DFT results

Calculations on Si hopping along O-Si⁴⁺-O at a Si(111)/SiO2 interface, model A (around 16: Si-O-Si 139° and 152°) at +4.0% strain with PET-MAD (a learned potential) yield a formation energy relative to the atom in crystalline Si of 3.65 eV and an energy change in the hop of 1.11 eV.